{"formula": "H at the Σ5 (210)[001] symmetric tilt grain boundary in bcc W", "case": "most stable site, one solute atom per 0.90 nm²", "xc": "r²SCAN", "shortest H-W distance from the solute [Å]": 1.97, "Bader charge on the H solute atom [e]": -0.53, "Voronoi cell volume of the H solute [Å3]": 11.4}
{"formula": "Al on Ru's site in a stack of amorphous Al2O3 between Ru(0001) electrodes", "case": "in the electrode's outer plane at interface 1, at a site bonded to 1 O + 9 Ru, 10.5×10¹³ per cm²", "xc": "LAK", "remark": "one site in one model", "Bader charge on Al [e]": 2.14}